cleavage of hydrogen from surface-bound AlH$_{3}$, with AlH$_{2}$ and H both staying adsorbed, on Al$_{3}$Ta(110) terminated by aluminum by harmonic transition-state theory on optB88-vdW//rev-vdW-DF2 (remark: the same calculation in rev-vdW-DF2 missed its lab check on barriers) => log10 of the forward rate constant in s⁻¹ at 200 °C 6.2, log10 of the forward rate constant in s⁻¹ at 300 °C 7.6, log10 of the forward rate constant in s⁻¹ at 400 °C 8.6, log10 of the reaction probability per gas-surface collision at 300 °C 0.0
amorphous mixed oxide of indium, gallium and zinc in the atomic proportions 1:4:1, O atom (bonded to 3 Ga; 3.38 Å from the defect) at an O vacancy (charge 0; the missing O was bonded to 1 In and 2 Ga; nearest metals Ga at 1.6 Å, Ga at 1.7 Å, In at 2.0 Å, Ga at 3.0 Å and Ga at 3.3 Å) by LAK on r²SCAN geometries (remark: such values missed their lab check; a learned potential made the glass) => ¹⁷O quadrupolar coupling constant C_Q 5.88 MHz
amorphous InGaZnO4, O atom (bonded to 1 In, 1 Ga and 1 Zn; 2.18 Å from the defect) at an O vacancy holding two H (charge +2; as one H on metal and a hydroxyl; the missing O was bonded to 1 In and 2 Ga; nearest metals Ga at 1.9 Å, Ga at 2.1 Å, In at 2.3 Å, Zn at 2.9 Å and Zn at 3.1 Å) by r2SCAN (remark: not checked against measurements; a learned potential made the glass; includes a lasting rearrangement of the glass; without the cell's charged background, about 0.2 eV higher per unit of positive charge; with the core hole its sign may differ) => initial-state O 1s core-level binding energy shift relative to the O average in the defect-free film 0.07 eV, initial-state O 1s core-level shift (CLS) from the same atom's binding energy in the pristine structure 0.80 eV
titanium aluminum carbide Ti$_{2}$AlC (P6$_{3}$/mmc), V_C–O complex, O coordinated by 6 Ti, vacancy formation energy included, O referenced to O$_{2}$ gas and removed C to elemental C by r2SCAN (remark: not checked against measurements) => dissolution energy neglecting zero-point vibrations -3.63 eV, heat of solution with zero-point correction -3.59 eV